First-principles data

gallium(III) nitride, arsenic-for-gallium substitution (As_Ga), q = 0 | DFT-r2SCAN (remark: such values missed their lab check, which had only other elements) | initial-state Ga 2p binding-energy shift from the perfect crystal (mean over 6 atoms 3.2 Å from the defect's centre): 0.27 eV | initial-state Ga 2p binding-energy shift from the perfect crystal (mean over 3 atoms 3.3 Å from the defect's centre, the lower in value of 2 sorts there): -0.26 eV | initial-state Ga 2p binding-energy shift from the perfect crystal (mean over 2 atoms 3.3 Å from the defect's centre, the higher in value of 2 sorts there): 0.15 eV | initial-state Ga 2p binding-energy shift from the perfect crystal (one atom 4.9 Å from the defect's centre): -0.47 eV